First-principles data

compound, space group, system, theory, remark, ΔE_sub [eV]
NiBr2, -, "S substituting for Br in a sheet, 1 in 24", r²SCAN, -, 1.77
CaZn2As2, P-3m1, "Sb-for-Zn substitution (SbZn), site fraction 1/12", PBE+D3, doubtful: it includes the strain energy of another functional's geometry, 2.66
Si4CGe3, Amm2, "P-for-Ge substitution (PGe) (site 2 of 2), site fraction 1/12", AM05, doubtful: it includes the strain energy of another functional's geometry, -0.82
ordered Ge0.375Si0.625, P1, "In-for-Si substitution (InSi) (site 5 of 5), site fraction 1/20", GGA-PBEsol, -, 1.26